DFT results

Compound & Space group & Case & Method & Remark & Result & lab value \\
\hline
monoclinic Mg₂Pd₅Au₅ & No. 12 & neutral vacant Au site (next to 3 Au, 2 Mg and 7 Pd), 36-atom cell, from the pure elements & r2SCAN+rVV10 & - & defect formation energy 1.6 eV & - \\
orthorhombic BaUO₄ & No. 57 & - & SevenNet-0 (machine-learned potential) & - & energy of formation -3.3 eV/atom & formation enthalpy -1988.2 kJ/mol (298 K) \\
rhombohedral BaCa₃Ir & No. 166 & substitutional Sr on the Ba site, 1 in 7 & r2SCAN+SOC & - & density of states within about 0.4 eV of the Fermi level 0.714 states/eV per atom & - \\
monoclinic Ca₂Co₃O₈ & No. 12 & - & N12 & - & density of states within about 0.4 eV of the Fermi level 0.491 states/eV per atom; spin polarisation near the Fermi level -66.15 %; largest spin moment on one atom 0.635 μB & - \\
tetragonal In₃Ga₂P₄As & No. 119 & substitutional Cd on the In site (next to 2 As and 2 P), 1 in 9 & r2SCAN+rVV10 & - & substitution energy 1.0 eV & - \\
V2Pd & P4/nmm & (100) surface, 4.4 Å film & HSE06 hybrid DFT & - & density of states within about 0.2 eV of the Fermi level 0.455 states/eV per atom & - \\
orthorhombic GaAlAsSb & No. 26 & (010)-oriented surface, 21.6 Å film & r2SCAN meta-GGA & - & surface energy 0.5 J/m2 & - \\
Zr4NbCN4 & Cm & neutral N interstitial, 30-atom cell, from the pure elements & BEEF-vdW & doubtful: it includes the strain energy of another functional's geometry & defect formation energy 2.7 eV & - \\